Task: estimate the PBEsol on HSE06 geometries result for a Li$_\text{Ga}$ center in β-Ga$_{2}$O$_{3}$ (net charge -1, electron spin 1/2, host Ga site with 4 bonds to O averaging 1.84 Å, symmetry close to Cs).
Answer: sum of Ga atomic spin populations -0.01 electrons, sum of Li atomic spin populations 0.00 electrons and sum of O atomic spin populations 1.02 electrons

Task: estimate the HSE06 hybrid DFT result for a Sr$_\text{Zr}$ center in O6 Pb2 Ti1 Zr1 (R3m) (remark: this charge state isn't settled).
Answer: r$_{min}$(Sr–O), charge state q = +2 2.27 Å, displacement of Sr from the lattice site in charge state +2 0.30 Å, r$_{min}$(Sr–O), charge state q = -2 2.28 Å and displacement of Sr from the lattice site in charge state -2 0.07 Å